We ran r2SCAN+rVV10 on NiPt3Si4 (Pm) and found that its calculated electronic band gap is 0.00 eV. When PbSiC2 (P3m1) is calculated with GGA-PBEsol, the calculated electronic band gap is 0.73 eV. When the (100) surface of PbS2 (I4/mcm) (12.1 Å film) is calculated with GGA-PBE, the calculated electronic band gap is 0.40 eV. We ran r²SCAN on a Co2Mn(0001) slab (P-3m1) (5.9 Å film) (remark: doubtful) and found that its calculated electronic band gap is 0.00 eV.